compound, symmetry, system, method, remark, result
pristine W(110) surface, -, "reaction AlMe* → Al* + Me* (further dissociation; following AlMe3 → AlMe2* + Me* and then AlMe2* → AlMe* + Me*; the grafted Al is bonded to four W of the surface), surface supercell of 1.13 nm²", r²SCAN+rVV10, -, Bader charge of the reacting W atom at the transition state -0.09 e; Bader charge of the reacting Al atom at the transition state 0.97 e; Bader charge of the reacting C atom at the transition state -0.61 e
Ni-Al compound Ni2Al3, P-3m1, "Bi diffusing by the vacancy mechanism, replacing aluminum, with an aluminum-site vacancy as its partner", RPBE on r²SCAN geometries, not checked against measurements; the host rearranges differently round the pair and the lone vacancy; in the lowest pair an atom of Ni has filled the Al vacancy and left its own site empty, solute–vacancy binding enthalpy at 0 K (positive when the pair is bound) 1.13 eV
alpha-aluminium oxide, -, "Si at an interstitial site, direction-averaged, q = +2, n_def = 1e20 cm⁻³, carrier-phonon scattering not included", HSE06 (partly with r²SCAN force constants) + T-matrix and Boltzmann transport, the same calculation in r2SCAN missed its lab check on dopants that give free carriers; the defect's scattering is probably a little low, phonon thermal conductivity at room temperature including only the defect's force-constant perturbation and not its mass 24.7 W/(m·K)
AlSb, F-43m, "in tension along [100], other stresses relaxed", DFT-r2SCAN, -, d(Al–Sb) of the most stretched bond at tensile strain ε = 27.5% 2.858 Å; d(Al–Sb) of the most stretched bond at tensile strain ε = 30% 2.876 Å; d(Al–Sb) of the most stretched bond at tensile strain ε = 32.5% 2.890 Å; d(Al–Sb) of the most stretched bond at tensile strain ε = 33.8% 2.899 Å; d(Al–Sb) of the most stretched bond at tensile strain ε = 35% 2.897 Å
TiAl3, I4/mmm, "interstitial Br, most stable site, Br takes a site of Al and pushes that atom out, Br next to 6 Al and 3 Ti, host Al displaced off the lattice sites, Br taken from HBr with release of H2", RPBE on rescaled r²SCAN geometries, not checked against measurements, dissolution energy neglecting zero-point vibrations 5.18 eV; E_sol incl. r2SCAN ZPE 5.18 eV
4H-carborundum, P63mc, "Mg-on-Si substitution adjacent to a C interstitial, Si_k site, net magnetic moment 1 μB when the charge is -1 and 0 μB when it is -2", DFT-HSE06, "such barriers missed their lab check, and real ones can be far lower", "classical thermal barrier for electron capture from the 1D configuration-coordinate model, starting charge state -1 0.01 eV; Marcus barrier for conduction-band electron capture by the -1 charge state 0.01 eV; Marcus barrier for valence-band hole capture by the -2 charge state 1.97 eV"
BF* + H* -> HF* + B* step on the Ir(100) slab, -, -, optB88-vdW//rev-vdW-DF2, the same calculation in rev-vdW-DF2 missed its lab check, activation energy relative to the separately adsorbed reactants 2.01 eV
amorphous 2:3:1 indium-gallium-zinc oxide, -, "In atom (bonded to 5 O; 2.89 Å from the defect) at interstitial H (charge +1; as a hydroxyl; nearest metals Ga at 2.3 Å, In at 2.6 Å, In at 2.7 Å, In at 2.9 Å and In at 2.9 Å)", DFT-r2SCAN, "such values missed their lab check, which had only other elements; a learned potential made the glass", quadrupole coupling constant C_Q of ¹¹⁵In 215 MHz; η_Q 0.79
CH3OH adsorbed on CO-precovered Ru(0001) with 9.8 CO per nm², -, A = 1.02 nm², rev-vdW-DF2, -, "d_min(O–Ru), adsorbate O to surface Ru 2.22 Å; d_max(C-H) within the adsorbate 1.10 Å; length of the C–O bond in the adsorbed state 1.45 Å; length of the O–H bond in the adsorbed state 0.98 Å"
antipolar orthorhombic (Pbca) ZrO2 with C on 3.12% of the anion sites and compensating vacancies on 3.12% of the O sites, -, "stress-free, Zr32C2O60 cell", r²SCAN+rVV10, not checked against measurements, energy referenced to the polar Pca21 structure -5.9 meV per formula unit
low-cristobalite SiO2(101) with surface fluorine at an areal density of 4.9 nm⁻², -, "N atom (in C6H18N3Zr; bonded to 2 C and Zr; one of 2 alike) of reacted Zr(NMe2)4 (split into C6H18FN3Zr (with F from the slab, on O and Si) and C2H6N (on Si)), coverage 0.61 × 10¹⁴ cm⁻²", r²SCAN ΔSCF on r²SCAN+rVV10 geometries, not checked against measurements; other products may be lower, "N 1s XPS chemical shift referenced to nitrogen bonded to 2 C and Zr in gaseous tetrakis(dimethylamido)zirconium(IV) 1.30 eV; N 1s core-level shift in the initial-state approximation, referenced to N with 2 C and one Zr as bonded neighbors in gaseous Zr[N(CH3)2]4 1.87 eV; ΔE_FS, final-state part of the N 1s CLS referenced to N bound to 2 C and Zr in gaseous Zr(N(CH3)2)4 -0.57 eV"
fluorinated monoclinic HfO2(-111) surface (18.3 F/nm²), -, "surface Hf atom (bonded to 5 F and O, and to N of the adsorbate; 0.7 Å below the adsorbate-free surface's top heavy atom) beside intact adsorbed ZrCp(NMe2)3, coverage 0.76 × 10¹⁴ cm⁻²", HSE06 ΔSCF on r²SCAN+rVV10 geometries, "its lab check passed, but had no case like this; the surface is metastable, as it has a lower form; partly dissociated, with a bond stretched by over 18%; its calibration, in a metal, may not carry over; a bond of the surface opens; less sure, as electrons probably drifted into a level that the hole pulls down; less sure for a transition metal in a compound", "Hf 4f7/2 binding energy (referenced to the vacuum level of the adsorbate-free surface, calibrated to one measured line) 25.53 eV"
hafnon (hafnium(IV) silicate), -, "Ni-on-Hf substitution, charge -2, S = 1, approximately C2v symmetry", PBEsol on HSE06 geometries, -, summed spin population Σρ(Hf) 0.01 electrons; summed spin population Σρ(Ni) 1.66 electrons; summed spin population Σρ(O) 0.33 electrons; summed spin population Σρ(Si) 0.01 electrons
amorphous GaZnO_x (Ga/Zn = 1/1), -, "Zn atom (bonded to 4 O; 2.43 Å from the defect) at interstitial H (charge -1; as a hydroxyl; nearest metals Zn at 2.4 Å, Zn at 2.4 Å, Zn at 2.6 Å, Zn at 2.7 Å and Zn at 3.2 Å)", HSE06 on r²SCAN geometries, such values missed their lab check; a learned potential made the glass; metals trap two of the electrons; includes a lasting rearrangement of the glass, ⁶⁷Zn quadrupole coupling C_Q (eQV_zz/h) -8.2 MHz
polar orthorhombic (Pca21) ZrO2 with La on 9.38% of the cation sites and V on 9.38% of the cation sites, -, "stress-free, one quasi-random Zr26La3V3O64 cell, uniform polarization reversal with the polar and spacer layers swapping roles", DFT-r2SCAN, the same calculation in r2SCAN+rVV10 missed its lab check; the polar phase is strongly distorted; real films switch at far lower fields, "intrinsic switching field from the maximum slope of the energy path, forward 4.6 MV/cm; ideal coercive field from the steepest point of the switching energy profile, backward 7.2 MV/cm"
wurtzite AlN, P63mc, "Fe on Al's site, charge -1, spin 2, about Cs symmetry, nucleus: Al with 4 N at 1.84 to 1.91 Å, 3.1 Å from the atom with the most spin, mean of 2 alike", DFT-HSE06, the isotropic part lacks core polarization, principal ²⁷Al hyperfine coupling of smallest magnitude 2.25 MHz; intermediate-magnitude principal component of A(²⁷Al) 2.63 MHz; ²⁷Al principal hyperfine constant A_ii (largest in magnitude) 4.36 MHz
amorphous 2:1:3 indium-gallium-zinc oxide, -, "O atom (bonded to 3 In and 1 Zn; to 3 In without the defect; 2.98 Å from the defect) at an O vacancy (charge +2; the missing O was bonded to 3 In and 1 Zn; nearest metals Zn at 2.1 Å, In at 2.2 Å, In at 2.4 Å, In at 2.6 Å and In at 3.5 Å)", DFT-r2SCAN, such values missed their lab check; a learned potential made the glass; includes a lasting rearrangement of the glass, ¹⁷O quadrupolar coupling constant C_Q 6.39 MHz; η_Q 0.57
Cu-for-Al substitution at the Al3Sc(111)‖bilayer-graphene coincidence interface, -, "solute substituted into the most highly compressed Al site, one per 0.87 nm², 3:16 surface cells matched, rotation angle 30°, graphene strains 1.8% and 1.8%", r²SCAN+rVV10, "not checked against measurements; an idealized interface, with no sites tried inside the graphene", energy change on moving the solute from a substitutional site in bulk Al3Sc to the segregation site 0.46 eV
second transition state in the aqueous cleavage of the Si-O bond of Si(NH2)2(OH)-OSiH3 (a cluster model of silicon oxynitride) by F⁻ with NH4⁺, -, "3 further explicit waters, etchant at 1 mol/L, its parts already together, associative path; at this point: H transfer", ωB97M-V/SMD//B3LYP-D4, -, Si–O(leaving group) Wiberg bond index 0.69; IAO charge on the central Si atom 1.83 e; intrinsic atomic orbital (IAO) charge of the departing oxygen -1.01 e
zinc-blende gallium monophosphide, -, "P-site vacancy, total magnetic moment 1 μB for q = +2 and 0 μB for q = +1", DFT-HSE06, "one charge is never the lowest (negative U); such barriers missed their lab check, and real ones can be far lower", classical hole capture barrier at charge +1 from the configuration coordinate diagram 0.14 eV
reaction Co(CH2CHCH2)(CO)3* → Co(CO)3* + CH2CHCH2* on Co/Si-terminated CoSi(100) precovered with 5.1 CH3 per nm², -, A = 1.56 nm², RPBE//rev-vdW-DF2, "the barrier may be too high, as the path starts above the reactants' lowest state", "transition-state level on the energy profile, with the gas-phase reactant as zero 2.78 eV; change in apparent activation energy relative to the clean surface, both measured from the gas phase 1.85 eV"
bare Ni(111) surface, -, "surface Ni atom (bonded to 9 Ni, and to N of the adsorbate; 0.1 Å above the adsorbate-free surface's top heavy atom; one of 2 alike) beside the adsorbed product of the step N2H4 → NHNH2* + H* (N2H4 dissociates at a bond to H), coverage 1.20 × 10¹⁴ cm⁻²", RPBE ΔSCF on r²SCAN+rVV10 geometries, the product may have lower forms; about the mean of a spin-split line, E_B(Ni 2p3/2) − E_B(substrate Ni 2p3/2) -0.03 eV
"Si0.5Ge0.5(100)-(2×1), with one Cl on each dimer atom", -, "etch step (*Si)GeCl3 + Cl(g) → *Si• + GeCl4(g) (Cl• breaking the last Ge-Si back bond, from the Ge side; once the site has reacted with 2 Cl2), four-coordinate germanium site, initial bond distances 2.17, 2.17 and 2.17 Å to chlorine and 2.52 Å to silicon, 1.22 nm² cell", HSE06-D3(BJ)//r²SCAN+rVV10 with a ωB97M-V cluster correction, not checked against measurements; includes the strain of a crowded layer; one random arrangement of the alloy; without the halogen atom's spin-orbit coupling, "adsorption energy of the reactant in the initial state, negative when bound -0.20 eV"
tantalum disilicide, P6222, "migration of the S interstitial, kick-out configuration with S in place of Si at the energy minimum, transport along the fastest axis [001]", r²SCAN + harmonic transition-state theory, "not checked against measurements; one saddle of the network is mostly a move of host atoms, with an assumed prefactor; most of the impurity would be trapped at vacancies, so a measured diffusivity would be lower; reaching this path from the most stable site may cost more", "log₁₀ D (D in m²/s) at 100 °C -17.1; log₁₀ D (D in m²/s) at 400 °C -12.6; log₁₀ D (D in m²/s) at 800 °C -10.6; diffusion E_a (local Arrhenius slope, 400 °C) 0.73 eV; log10 D_0 (D_0 in m²/s, T = 400 °C) -7.2"